Computed values

Formula	Space group	Case	Functional	Remark	Result
TS of the protolysis Ta(CH3)3(OH)Cl(g) + H2O(g) → Ta(CH3)3(OH)2(g) + HCl(g)	-	singlet path	ωB97X-D3(BJ)	-	d(Ta–Cl) of the breaking bond 3.03 angstrom; Ta-Cl Mayer bond order (breaking bond) 0.32; d(H–O) of the breaking bond 1.23 angstrom; H-O Mayer bond order (breaking bond) 0.38; interatomic distance R(Ta-O) of the incipient bond 2.06 angstrom; Mayer bond index for the forming Ta-O bond 0.72
gaseous Mg(EtCp)(OH)	-	name: (ethylcyclopentadienyl)(hydroxo)magnesium	B2GP-PLYP-D3(BJ)//ωB97X-D3(BJ)	not checked against measurements	ionisation energy (vertical) 8.52 eV; adiabatic IE 8.16 eV
H3PO4 attack on Si(OH)3-OH in water with cleavage of the Si-O bond	-	6 further explicit waters, etchant at 1 mol/L, associative path	PBE0-D3(BJ)/SMD//B3LYP-D4	this method missed its lab check	largest free energy barrier at 25 °C measured from the reactants or any preceding minimum 64.0 kJ/mol; log10(k_Eyring/s⁻¹) per bond at 25 °C with 1 mol/L etchant 1.6
CuZn	#221	in tension along [111], other stresses relaxed	RPBE	past the first instability in r2SCAN	true tensile stress at 20% strain 11.8 GPa
zinc-blende GaAs	F-43m	Si on Ga's site next to a vacancy of Ga, in its lowest form at each charge	DD-r2SCAN	the spin is unsure	lowest principal value of the force dipole tensor at defect charge q = 0 (positive when it dilates the crystal) -9.5 eV; intermediate eigenvalue of the elastic dipole tensor in charge state 0 (positive for lattice expansion) -9.4 eV; maximum eigenvalue of the elastic dipole tensor Pij for q = 0 (positive = expansive) -2.8 eV
a free-standing (100) film of 6 cation layers cut from polar orthorhombic (Pca21) ZrO2	-	polar axis c, 1×2 cell, bare, doped with 1 Hf for Zr per 51 Å² cell, dopants in the outermost cation layer	LDA on r2SCAN+rVV10 geometries	the same calculation in r2SCAN+rVV10 missed its lab check; the doped film is only metastable; the doped film is only metastable with the dopants in the middle	segregation energy from the film's middle (negative if favorable) 0.082 eV per Hf
α-aluminum oxide	-	pair made of substitutional Ga on the Al site and a missing O atom (GaAl–VO), charge +1, spin 1/2, about C1 symmetry, nucleus: O with 3 Al at 1.83 to 1.98 Å and 1 Ga at 2.05 Å, 2.05 Å from the atom with the most spin	PBEsol on HSE06 geometries	this charge is never the stable one	¹⁷O isotropic hyperfine coupling constant -32.9 MHz; ¹⁷O dipolar hyperfine coupling T (A∥ = a_iso + 2T) -8.18 MHz; ¹⁷O quadrupole coupling constant 2.75 MHz; atomic spin population (Voronoi partitioning) 0.051 electrons
a-InGaZnO (In:Ga:Zn = 2:1:1)	-	O atom (neighbours Zn at 1.96 Å (which has 4 O), In at 2.12 Å (6 O), In at 2.22 Å (6 O), In at 2.32 Å (5 O); 2.15 Å from the defect) at an O vacancy (charge 0; the missing O was bonded to 3 In and 1 Zn; nearest metals In at 1.8 Å, Zn at 2.1 Å, In at 2.3 Å, In at 2.3 Å and Ga at 3.3 Å), 1 eV broadening, energy scale calibrated to ZnO's measured peak	LAK with a full core hole on r2SCAN geometries	such values missed their lab check; a learned potential made the glass	oxygen K-edge XAS onset (0.25 Mb cross-section threshold) 531.02 eV; center of gravity of the O K-edge absorption from 528 to 548 eV 538.62 eV; oxygen K-edge absorption peak energy (1st of 3 peaks) 532.7 eV; position of the 2nd of 3 oxygen K-edge absorption peaks 541.1 eV; energy of the 3rd of 3 peaks in the O K-edge XAS spectrum 546.7 eV
shorted metal-ferroelectric-metal structure of Pca2_1 Hf0.5Zr0.5O2(001) with Mo(110) as top and bottom electrodes	-	8 cation planes thick, ordered alloy, bcc Mo strained to fit the film, abrupt single-domain model, polarization counted from cubic fluorite, with 1/2 N added for each outermost cation at its top interface	TASK on r2SCAN+rVV10 geometries	not checked against measurements; such voltages were far off in lab checks, mostly with the wrong sign	Vbi at D = 0 (top electron barrier minus bottom) 0.00 V
clean GaAs(110)	-	reaction PH3(g) → PH2* + H* (dissociative adsorption; PH2 goes to the Ga atom and H to the N atom) at two bonded surface atoms (bare Ga and bare N), 1.35 nm² cell	transition-state theory on r2SCAN+rVV10	this method missed its lab check on barriers	log10 of the reaction rate per free site in s⁻¹ from the gas at 1 Torr and 400 °C 1.4; log10 of the reaction rate per free site in s⁻¹ from the gas at 1 Torr and 550 °C 1.7; log10 of the reaction rate per free site in s⁻¹ from the gas at 1 Torr and 700 °C 1.9; log₁₀ of the first-order rate constant for reaction from the adsorbed state, in s⁻¹, at 400 °C 5.9; log₁₀ of the first-order rate constant for reaction from the adsorbed state, in s⁻¹, at 550 °C 7.1; log₁₀ of the first-order rate constant for reaction from the adsorbed state, in s⁻¹, at 700 °C 8.0
cubic boron nitride	-	pair made of substitutional Be on the B site and substitutional C on the B site (BeB–CB), charge 0, Cs symmetry, atom: the defect's C, with 4 N as neighbours	PBEsol at r2SCAN's lattice	-	Einstein wavenumber ν̃_E in the stiffest direction with the remaining atoms held fixed 982 cm^-1
ZrN (zirconium mononitride)	#225	Pd diffusing interstitially	r2SCAN	-	net Bader charge of the Pd atom in the transition state -0.18 e; local magnetic moment on Pd in the transition state 0 μB; saddle-point relaxation volume 24.9 Å3; minimum Pd-N distance at the transition state 2.01 angstrom; minimum Pd-Zr distance at the transition state 2.28 angstrom